DFT (r2SCAN) gives the point defect Bi$_{As}$ (next to 4 Ga) in Ga$_{2}$AlNAs$_{2}$ (space group No. 44) (1 out of 10) (remark: doubtful: it includes the strain energy of another functional's geometry) a ΔE$_{sub}$ of 2.05 eV.
DFT (PBEsol) gives Sn substituting for Ti (next to 6 N) in Ti2Nb2CN3 (space group Pmmm) (1 in 8) a ΔE$_{sub}$ of 5.97 eV.
vdW-DF-C09 gives Si substituting for In (site 1 of 2) in In2Ga3As5 (space group Cm) (1 in 6) (remark: doubtful: it includes the strain energy of another functional's geometry) a ΔE$_{sub}$ of 0.57 eV.
PET-OMat-S (machine-learned potential) gives the point defect Au$_{Mg}$ in rutile-type MgF$_{2}$ (1-in-8 doping, with +1.5% equibiaxial strain parallel to (001)) a ΔE$_{sub}$ of 8.97 eV.
DFT (PBEsol) gives the point defect Pb$_{Hf}$ in HfZrCN (space group No. 160) (1 out of 7) a ΔE$_{sub}$ of 7.55 eV.
r²SCAN+rVV10 predicts that the point defect As$_{Se}$ in Sn$_{3}$SeTe$_{2}$ (space group No. 164) (-0.75% biaxial strain in the (0001) plane (cubic {111}), 1 in 4 substituted) (remark: doubtful: it includes the strain energy of another functional's geometry) has a ΔE$_{sub}$ of 0.68 eV.
SevenNet-l3i5 (machine-learned potential) gives the point defect P$_{S}$ in ThSiS (space group No. 139) (1 out of 10) a ΔE$_{sub}$ of 1.37 eV.
DFT (LDA) predicts that the point defect Al$_{Mo}$ in WMoS$_{2}$Te$_{2}$ (space group No. 8) (1 out of 6) (remark: doubtful: it includes the strain energy of another functional's geometry) has a ΔE$_{sub}$ of 2.55 eV.